Simulation summary

At the SCAN level, O₈TaTi₂V (space group #47) shows a calculated Eg of 0.00 eV.
At the DFT-HSE06 level, SSe₃TeZn₅ (space group #44) shows a calculated Eg of 2.11 eV.